Simulation summary

According to HISS, N on O's site near the interface of amorphous Al2O3 on amorphous InGaZn4O7 (6.4 Å into the amorphous InGaZn4O7 from interface 1, at a site bonded to 1 Ga + 1 In + 2 Zn, Fermi level at the VBM of amorphous InGaZn4O7, against N2 molecules and O2 molecules) (remark: one site in one model; includes a wider rearrangement of the stack; not checked against measurements) has an E_f (q = +2) of 0.32 eV and an E_f (q = +1) of 2.23 eV.

According to r2SCAN, an O vacancy near the interface of amorphous La2O3 on amorphous HfO2 (5.4 Å into the amorphous HfO2 from interface 1, at a site bonded to 3 Hf, Fermi level at the VBM of amorphous La2O3, against O2 molecules) (remark: one site in one model; not converged with the cell's size; not checked against measurements) has an E_f (q = +1) of 3.31 eV.

At the HISS level, interstitial O near the β-Ga2O3(-201)/a-Al2O3 interface (3.1 Å into the amorphous Al2O3 from interface 1, bonded to 2 Al + 1 O at charge +2, bonded to 3 Al at charge -2, Fermi level at the VBM of β-Ga2O3, against O2 molecules) (remark: one site in one model; not checked against measurements) shows an E_f (q = 0) of 1.28 eV and an E_f (q = -2) of 8.43 eV.

At the rev-vdW-DF2 level, SiH3 adsorbed on Mo(110) precovered with 2.3 acac per nm² (1.75 nm² cell, acac: acetylacetonate) (remark: this method missed its lab check on clean surfaces; the layer has a lower arrangement that the search missed) shows a reaction energy of formation from gaseous SiH4 and gaseous H2 of -1.92 eV.

According to rev-vdW-DF2, NH2 on Ir(211) with 1.6 preadsorbed MeCp ligands per nm² (simulation cell of 1.82 nm² in the surface plane) (remark: this method missed its lab check on clean surfaces) has a reaction energy of formation from gaseous NH3 and gaseous H2 of -1.12 eV.

At the r2SCAN level, near-interface H interstitial in the m-ZrO2(001)/a-SiO2 stack (0.1 Å into the amorphous SiO2 from interface 1, bonded to 1 O at charge +1, bonded to 1 Si + 1 Zr at charge -1, Fermi level at the VBM of monoclinic ZrO2, against H2 molecules) (remark: one site in one model; the H stays a proton, with its electrons on the stack's own atoms; a charge may be bound only by the small cell; not checked against measurements) shows an E_f (q = 0) of 1.59 eV.

According to rev-vdW-DF2, Ni(CH2CHCH2)Cp adsorbed on Al/Ni-terminated NiAl(110) precovered with 3.0 (Cp) per nm² (simulation cell of 1.64 nm² in the surface plane) (remark: this method missed its lab check on clean surfaces) has an energy of formation relative to gaseous CpNi(C3H5) of -0.54 eV.

At the HISS level, N_i near the SiO2/Si3N4 interface (1.1 Å into the amorphous SiO2 from interface 2, bonded to 1 N + 1 Si at charge +1, bonded to 3 Si at charge -3, Fermi level at the VBM of amorphous Si3N4, against N2 molecules) (remark: one site in one model; includes a wider rearrangement of the stack; the defect moves or rebonds away from this site; not converged with the cell's size; an unsure charge correction; not checked against measurements) shows an E_f (q = -3) of 11.09 eV.

At the HSE06 level, an As vacancy near the interface of Al2O3 on As-terminated In0.5Ga0.5As(001) (6.8 Å into the In0.5Ga0.5As from interface 1, the upper As-terminated (001) face of In0.5Ga0.5As against Al2O3, at a site bonded to 2 Ga + 2 In, Fermi level at the VBM of In0.5Ga0.5As, against grey As) (remark: one site in one model; the defect moves or rebonds away from this site; not converged with the cell's size; not checked against measurements) shows an E_f (q = -3) of 5.37 eV.

At the RPBE//rev-vdW-DF2 level, c-CCCHCHCH/Pt(111) (remark: the same calculation in rev-vdW-DF2 missed its lab check) shows a reaction energy of formation from gaseous CH4 and gaseous H2 of 7.85 eV.

At the HISS level, an In vacancy near the interface of pseudomorphic In0.5Ga0.5As on InP(001) (5.1 Å into the In0.5Ga0.5As from interface 1, at a site bonded to 4 As, Fermi level at the VBM of In0.5Ga0.5As, against tetragonal In) (remark: one site in one model; the defect moves or rebonds away from this site; a hybrid's energy for a metal is a doubtful reference; not checked against measurements) shows an E_f (q = +3) of 2.86 eV, an E_f (q = +2) of 3.31 eV and an E_f (q = 0) of 4.39 eV.

At the rev-vdW-DF2 level, Si(CH3)2(N(C(CH3)(NCH3))(CH3)) on Co(0001) (remark: this method missed its lab check) shows a ΔE_form (ref. CH4(g), NH3(g), SiH4(g), H2(g)) of 2.57 eV.